Calculated properties

cerium palladium germanide Ce2PdGe [P2_1/m] by MACE-MPA-0 (machine-learned potential) (remark: without LO-TO splitting) => highest optical phonon frequency at Γ 144 cm^-1